{"compound": "rhombohedral Bi2Ge3S6", "space_group": "R3m", "method": "r²SCAN+rVV10", "net spin moment [μB per atom]": 0.00}
{"compound": "rhombohedral Pb3Sb8", "space_group": "R-3m", "system": "wavelength: 633, thickness: 10", "method": "DFT (r2SCAN)", "b*": 1, "C* (CIE L*C*h)": 1, "solar absorptance of a flat surface [%]": 20, "visible light transmission (VLT) at 10 nm film thickness [%]": 11, "energy width of the hyperbolic regime [eV]": 0.00, "difference in reflectivity between polarization directions at a wavelength of 633 nm [points]": 3}